* C dangling bond (backed by three C, a C on a Si site of the top layer) with As in place of the C near the interface of SiO2 on the polar faces of 4H-SiC (model 4), 1.1 Å into the 4H-SiC from interface 1, the Si face, (0001), of 4H-SiC against SiO2: HSE06 hybrid DFT (remark: one site in one model; one charge is only metastable; this method missed its lab check) transition level above valence band of 4H-SiC (+2/+1) -0.56 eV, transition level above valence band of 4H-SiC (0/-2) 4.01 eV